Computed values

When NV⁻ in 3C-SiC is calculated with PBE (216 sites), the ZFS parameter D is 969.7 MHz, the ¹³C Fermi contact term at C1 is 53.0 MHz and the anisotropic hyperfine constant b of ¹³C at C1 is 21.7 MHz.